Computed values

Compound & Symmetry & Functional & Remark & Result \\
\hline
Ca₃InO & Pm3̄m & SevenNet-0 (machine-learned potential) & - & v_L (polycrystal) 5.040 km s⁻¹; transverse elastic wave velocity in the polycrystal 2.890 km s⁻¹; Debye characteristic temperature from elastic data 335.8 K \\
CdMg2Te3 & Cc & PBEsol+D3 & - & mean atomic volume 33 Å³/atom \\
HfTiGaC & P3̄m1 & PET-OMAD-S (machine-learned potential) & - & bulk modulus 134 GPa \\
BaZrSe₂ & P6₃/mmc & SevenNet-l3i5 (machine-learned potential) & - & G_VRH 30.39 GPa; VRH-averaged elastic modulus E 76.98 GPa; C11 74.71 GPa; C12 35.11 GPa; C13 40.90 GPa; C33 129.3 GPa \\
NbAuB & P-62m & MACE-MPA-0 (machine-learned potential) & - & lowest ω_opt(Γ) (< 0 if imaginary) 67.25 1/cm \\
LaGaAl & P6₃/mmc & HSE06 hybrid DFT & - & mean atomic volume 25 Å³/atom \\
MgPb₂S₃ & Immm & DFT (PBEsol) & - & Debye characteristic temperature from elastic data 255.1 K \\
RbBaP & F4̄3m & DFT (PBEsol) & - & lowest ω_opt(Γ) (< 0 if imaginary) 86.51 1/cm; n_e − n_o 0.000 \\
In₂TeSeH₂ & P6̄m2 & DFT-LDA & - & density of electronic states g(E) within roughly 0.2 eV on either side of the Fermi level 0.342 states/eV per atom \\
AgLaPt & P4/nmm & HSE06 hybrid DFT & - & calculated energy band gap 0.0 eV \\
Al₂SnSe & I4̄2d & EV93 & - & electron effective mass 0.11 m0 \\
BaCu₂SiS₄ & I4̄2m & DFT (PBEsol) & - & formation enthalpy -0.9 eV atom⁻¹ \\
TaSi₅C₄Ge₂ & P3m1 & DFT (PBEsol) & - & density of electronic states g(E) within roughly 0.4 eV on either side of the Fermi level 0.299 states/eV per atom \\
LiCu₂SbS₄ & I4̄ & DFT (PBEsol) & - & formation enthalpy -0.5 eV atom⁻¹ \\
Pb₄MgSe₂Te₃ & R3m & HSE06 hybrid DFT & - & calculated direct gap E_g,dir 1.025 eV \\
MgYZn2Pb & I-4m2 & PET-OMat-S (machine-learned potential) & - & G_VRH 22.89 GPa; VRH-averaged elastic modulus E 60.25 GPa; C11 73.86 GPa; C12 50.23 GPa; C13 37.84 GPa; C33 92.40 GPa \\
NiCuGaAl & F-43m & r²SCAN+rVV10 & - & density of electronic states g(E) within roughly 0.2 eV on either side of the Fermi level 0.219 states/eV per atom; average Fermi velocity 10.89 10⁵ m/s \\
GaAlB₂N₄ & Amm2 & PBEsol+D3 & - & electron effective mass 0.48 m0 \\
SnFe₂I₆ & C2/m & r²SCAN+rVV10 & - & lowest ω_opt(Γ) (< 0 if imaginary) 31.55 1/cm \\
Cs2SnHgCl6 & R-3 & r2SCAN meta-GGA & - & lowest ω_opt(Γ) (< 0 if imaginary) 16.15 1/cm; mean high-frequency relative permittivity 5.222; mean long-wavelength refractive index 2.285 \\
magnesium gallium selenide & R3̄m & r²SCAN+D3(BJ) & doubtful & lowest ω_opt(Γ) (< 0 if imaginary) 35.95 1/cm \\
YNi₄Si & Cmmm & DFT (PBEsol) & without LO-TO splitting & ω_max(Γ) 388 1/cm \\
Ca₂ScWS₃O₃ & P1 & r²SCAN+D3(BJ)-ATM & doubtful: a missing or small moment may come from starting with too little spin, or none & density of electronic states g(E) within roughly 0.2 eV on either side of the Fermi level 0.297 states/eV per atom \\
Ag₂InGaSe₄ & I4̄2m & TASK & - & reciprocal of the direction-averaged inverse hole effective mass 0.299 m0 \\